DFT results

crystal, space group, functional, energy width of the hyperbolic regime [eV], C* value in CIELAB colour space, lightness L*, a* (CIE 1976 L*a*b*), b* value, minimum plasma frequency over polarization directions [eV]
Zn₂Cu₄Ca, "I4/mmm, #139", r2SCAN, 0.00, 11, 87, 4, 10, 5.77
CaHgC4, P6/mmm, r2SCAN, 0.00, 5, 71, -3, -4, 1.85
AlMgB₄, "P6/mmm, #191", r2SCAN, 0.16, 8, 72, -6, 5, 5.47
δ′-niobium mononitride, -, r2SCAN, 0.16, 4, 73, 2, -4, 2.91
A15 PtMo₃, -, r2SCAN, 0.00, 2, 87, -1, 2, 4.79
Hf3N2S, P63/mmc, r2SCAN+rVV10, 0.00, 7, 88, -6, 3, 3.18
Pt₂TiLi, "Fm-3m, #225", r2SCAN, 0.00, 4, 75, 1, -4, 6.53
Pd₂TiLi, "P4/mmm, #123", r2SCAN, 0.00, 5, 75, 2, 4, 4.02
Al₃CuLi₂, "P6₃/mmc, #194", r2SCAN, 0.00, 1, 84, 1, 1, 4.18
BiPtLi, "F-43m, #216", r2SCAN, 0.00, 30, 84, 2, 30, 6.49
CaAs9, R-3m, r2SCAN, 0.00, 4, 94, -1, -4, 2.07
InMg₂, "I4₁/amd, #141", r2SCAN, 0.00, 1, 94, 0.00, 0.00, 5.58
Zr₂BCl₂, "P-3m1, #164", r2SCAN+D4, 0.89, 19, 59, 12, 15, 0.42
Pt₃Ba₂, "Cmce, #64", r2SCAN+rVV10, 0.00, 2, 72, -2, 0.00, 1.47
niobium tin carbide MAX phase, -, r2SCAN, 0.00, 5, 73, 4, -1, 4.25
AlBe₂B₂, "I4/mmm, #139", r2SCAN, 0.00, 16, 73, 13, 9, 7.39